Simulation summary

[LDA] L12 Ni3Ge: lowest q = 0 optical phonon frequency ν_opt (minus sign if imaginary) = 168.0 1/cm
[PET-OMat-S (machine-learned potential)] Ni3Au in Pmmm: lowest q = 0 optical phonon frequency ν_opt (minus sign if imaginary) = 108.6 1/cm
[SevenNet-0 (machine-learned potential)] Al2Mo in I4/mmm: lowest q = 0 optical phonon frequency ν_opt (minus sign if imaginary) = 170.3 1/cm
[PBEsol] Cd2SrAs2 in P-3m1, +2% uniaxial strain parallel to [1-100]: lowest q = 0 optical phonon frequency ν_opt (minus sign if imaginary) = 59.47 1/cm